Simulation summary

## SrAgIBr₅ in P1
r²SCAN results
remark: doubtful: it includes the strain energy of another functional's geometry
mixing energy relative to SrAgBr₆ and SrAgI₆ in the P-1 structure: 21.16 meV per atom